Calculated properties

strontium scandate (SrSc2O4) (space group No. 63), (130)-oriented surface, terminated by SrO over 2 O, from the bulk band edges; HSE06 hybrid DFT; ionization energy 5.47 eV